First-principles data

With LDA, we obtain for antiperovskite CCo3Zn a density of states within about 0.4 eV of the Fermi energy of 1.062 states/eV per atom, a spin polarization around the Fermi energy of -24.60 % and a maximum local spin moment of 0.319 μB.

Calculations on L11 CuPt (space group R-3m, no. 166) with TASK yield a density of states within about 0.4 eV of the Fermi energy of 0.446 states/eV per atom.

With PBEsol, we obtain for Pb substituting for Sn in Mn3SnGe2 (space group P6/mmm) (1 in 6) a density of states within about 0.4 eV of the Fermi energy of 0.603 states/eV per atom, a spin polarization around the Fermi energy of -9.66 %, a net spin magnetization integrated over the cell of 34.11 μB and a maximum local spin moment of 2.023 μB.

With HSE06, we obtain for HfMn4Nb5Ru2 (space group I4mm, no. 107) (close dopant pair) a density of states within about 0.4 eV of the Fermi energy of 0.275 states/eV per atom.

Calculations on Ba3FeO9Ta2 (space group P-3m1, no. 164) with WC yield a density of states within about 0.4 eV of the Fermi energy of 0.206 states/eV per atom, a spin polarization around the Fermi energy of -99.97 % and a maximum local spin moment of 3.671 μB.

With r2SCAN+SOC, we obtain for copper at the rhodium position in GaRh2V (space group P4/mmm, no. 123) (1 in every 16 substituted) a density of states within about 0.4 eV of the Fermi energy of 0.614 states/eV per atom.

With PBEsol, we obtain for lead at the indium position (8-fold site) in ordered In0.5Al0.5As (space group Amm2, no. 38) (1 in every 12 substituted) a density of states within about 0.4 eV of the Fermi energy of 0.335 states/eV per atom.

With HSE06, we obtain for Ge2PtTa2 (space group C2/m, no. 12) a density of states within about 0.4 eV of the Fermi energy of 0.222 states/eV per atom.